{"formula": "ScNbO4", "sg": "C2/c", "xc": "r2SCAN", "effective mass of electrons [m_0]": 1.90}
{"formula": "Ir3VLa2P4", "sg": "P-4m2, no. 115", "xc": "r2SCAN", "g(EF) [per eV per atom]": 0.37}